Simulation summary

AuIn2Sn in P-6m2 was studied in PBE, where its D(E) averaged from about 0.2 eV below to about 0.2 eV above E<sub>F</sub> equals 0.448 states/eV per atom. Within rVV10, InCu<sub>2</sub>Au in P3m1, #156 is found to have a D(E) averaged from about 0.2 eV below to about 0.2 eV above E<sub>F</sub> of 0.316 states/eV per atom. cubic Laves phase W<sub>2</sub>Hf (+1% strain applied along the [111] axis) was studied in PBEsol, where its D(E) averaged from about 0.2 eV below to about 0.2 eV above E<sub>F</sub> equals 0.431 states/eV per atom, its Drude ħω_p (rms average over x, y and z) equals 4.714 eV, its unscreened plasma energy in the basal plane equals 4.732 eV, its ω<sub>p</sub> ∥ c equals 4.678 eV, its product of resistivity and electron mean free path, averaged over directions equals 14.68 10⁻¹⁶ Ω m² and its in-plane ρλ product equals 14.59 10⁻¹⁶ Ω m². Within PBEsol, ordered Hf<sub>0.5</sub>Zr<sub>0.5</sub>N in P4/mmm, #123 is found to have a D(E) averaged from about 0.2 eV below to about 0.2 eV above E<sub>F</sub> of 0.308 states/eV per atom, a mean carrier speed at the Fermi energy of 10.11 10⁵ m/s, a Voigt–Reuss–Hill shear modulus of 164.3 GPa, a VRH-averaged elastic modulus E of 411.6 GPa, a second-order elastic constant C<sub>11</sub> of 487.9 GPa and a second-order elastic constant C<sub>12</sub> of 225.9 GPa. Within PBE, TiS in P-6m2, #187 (remark: doubtful) is found to have a D(E) averaged from about 0.2 eV below to about 0.2 eV above E<sub>F</sub> of 0.202 states/eV per atom. Within revPBE, VWC<sub>2</sub> in P-3m1, #164 is found to have a D(E) averaged from about 0.2 eV below to about 0.2 eV above E<sub>F</sub> of 0.664 states/eV per atom and a mean carrier speed at the Fermi energy of 3.261 10⁵ m/s. TaSi in Pm-3m, #221 was studied in PBEsol, where its D(E) averaged from about 0.2 eV below to about 0.2 eV above E<sub>F</sub> equals 0.754 states/eV per atom, its Drude ħω_p (rms average over x, y and z) equals 6.651 eV and its product of resistivity and electron mean free path, averaged over directions equals 6.801 10⁻¹⁶ Ω m². ordered Nb<sub>0.5</sub>Ta<sub>0.5</sub>Mo in Fm-3m, #225 was studied in PBEsol, where its D(E) averaged from about 0.2 eV below to about 0.2 eV above E<sub>F</sub> equals 0.587 states/eV per atom and its mean carrier speed at the Fermi energy equals 8.032 10⁵ m/s.